Calculated properties

Crystal; Space group; Case; Method; Remark; Result
trigonal BiAlPAs; P3m1; in the InAlPAs lattice; PBEsol; -; "N(E) within ~0.2 eV of EF 0.230 states/eV per atom; average vF 6.664 10⁵ m/s"
tetragonal barium calcium titanium oxide Ba2CaTi3O9; P4/mmm; -; SevenNet-0 (machine-learned potential); -; formation energy per atom -3.1 eV atom⁻¹
cubic NiIr intermetallic; Fd-3m; -; MACE-MPA-0 (machine-learned potential); -; "arithmetic mean of the Voigt and Reuss shear moduli 135.5 GPa; aggregate Young's modulus Y (VRH) 351.9 GPa; ω_max(Γ) of the simulation cell 217.4 cm-1; energy relative to the P4/mmm ordering -8.107 meV/atom; VRH Poisson's ratio 0.298; longitudinal wave speed cL in a polycrystal 5.425 km/s"
tetragonal PbGeC2; P-4m2; uniaxial [110] strain of -2%; PBEsol; -; mean strain normal to the load axis 0.622 %
orthorhombic WRuIrCo intermetallic; Pmmm; uniaxial [100] strain of +0.75%; PBEsol; without LO-TO splitting; highest Γ-point phonon frequency 220 cm-1
Zn3SeTe2; P-3m1; -; SevenNet-l3i5 (machine-learned potential); -; atomic volume 22 Å³/atom
alpha-Si3N4; P31c; uniaxial [11-20] strain of -1%; GFN1-xTB (tight binding); -; "E(ε) − E(0) 0.865 meV/atom; applied uniaxial stress (σ > 0 for tension) -2.430 GPa"
trigonal ordered GaAs0.5Sb0.5; P3m1; -; WC; -; "C44 26.58 GPa; VRH Poisson's ratio 0.263; empirical Vickers hardness estimate 4.909 GPa; longitudinal wave speed cL in a polycrystal 4.351 km/s; polycrystalline shear wave velocity 2.469 km/s; θD^el 275.3 K"
GaAlBN3; P3m1; at 3 GPa; GLLB-SC; -; reciprocal of the direction-averaged inverse hole effective mass 0.806 m₀
CrFeTe2; P-3m1; -; PBE; doubtful: it includes the strain energy of another functional's geometry; formation energy per atom 0.1 eV atom⁻¹
ZrS2; P21/c; -0.75% uniaxial strain along [001]; PBEsol; -; electron band mass 0.56 m₀
orthorhombic tungsten rhenium oxide W2ReO9; Cmmm; -; PET-OMat-S (machine-learned potential); -; atomic volume 14 Å³/atom